First-principles data

## TiIn (No. 51)
r²SCAN results
remark: doubtful
⟨vF⟩: 2.287 10⁵ m/s